Computed values

the reaction Al(N(CH3)2)F* → Al(N(CH3)2)* + F* on Al/Ni-terminated NiAl(110) / RPBE//rev-vdW-DF2 (remark: the top lies below the separated reactants or products) / barrier height from the adsorbed reactant to the transition state: 0.77 eV
the reaction Mo(N(CH3)2)4* → Mo(N(CH3)2)3* + N(CH3)2* on Mo(110) precovered with 24.0 B per nm², 1.75 nm² cell / optB88-vdW//rev-vdW-DF2 (remark: the same calculation in rev-vdW-DF2 missed its lab check on clean surfaces' barriers; the saddle has no imaginary mode on a rigid slab; the surface itself rearranges; the search may have missed a lower arrangement of the layer; the top lies below the separated reactants or products) / barrier height from the adsorbed reactant to the transition state: -0.04 eV / transition-state energy referenced to the vapor-phase reactant: -4.31 eV